Calculated properties

When cubic Ag-Rh compound Ag3Rh (space group Pm-3m) is calculated with GGA-PBE, the enthalpy of formation is 0.23 eV atom⁻¹.
When cubic Hf3SiN4 (space group Pm-3m) is calculated with GGA-PBE (remark: doubtful: it includes the strain energy of another functional's geometry), the enthalpy of formation is -1.34 eV atom⁻¹.